1. V_O–2F complex near the interface of a-Al2O3 on a-InGaZnO4, 1.4 Å into the a-Al2O3 from interface 2: DFT-r2SCAN (remark: one site in one model; a nearby site is lower; a lower state of another sort isn't counted; a lower structure may be missing; not checked against measurements) dissociation energy into 2 separate interstitial F atoms 4.2 Å into amorphous Al2O3 (positive if bound), Fermi level at the valence band maximum of amorphous InGaZnO4 2.25 eV, E_bind (>0 if bound) with respect to 2 separate F_i at 4.2 Å inside a-Al2O3, E_F at the a-InGaZnO4 mid-gap 2.25 eV, binding energy (positive if bound) relative to 2 separate atoms of interstitial F 4.2 Å into the amorphous Al2O3, Fermi level at the CBM of amorphous InGaZnO4 2.25 eV